Calculated properties

formula, symmetry, case, theory, result
Lu3TaV7SiO24, #1, -, DFT-HSE06, volume 11.7 Å³ per atom
Li6GeTe, #141, neutral tellurium vacancy, r2SCAN+rVV10, M_tot(with vacancy) − M_tot(pristine) 0.00 μB
cesium zinc indium selenide (Cs7Zn12InSe16), #8, -, DFT-HSE06, volume 29.1 Å³ per atom
Ta-Ir compound Ta3Ir, #223, -, DFT-PBEsol, modulus of rigidity 133 GPa; Young's modulus 341 GPa
Y6Mg3O2N2Se6F2, #2, (-212) face, r2SCAN+rVV10, specific surface energy 0.71 J m⁻²
scandium titanium oxide (Sc4Ti3O12), #2, -, DFT-HSE06, E_form -3.47 eV/atom
Sr4MgZnPt6F36, #1, -, r2SCAN0, net spin moment 0.00 μB/atom
Cu-Al compound Cu5Al, #189, -, DFT-r2SCAN, bulk elastic modulus 155 GPa
EuAg7Cd4InSn3Te12S4, P1, -, r2SCANh, maximum on-site magnetic moment 6.85 μB; magnetization 0.08 T
IrPd8Au3Sn12, P2/m, -, DFT-r2SCAN, ρ 10.25 g/cm^3; ΔE vs. competing phases 14 meV per atom; cohesive energy (E_coh) 4.10 eV/atom; DOS at EF 0.39 per eV per atom
LiAg2P3S9, #12, -, r2SCAN+rVV10, net spin moment 0.00 μB/atom
palladium indium telluride (PdInTe4), #15, -, r2SCAN+rVV10, E_form -0.30 eV/atom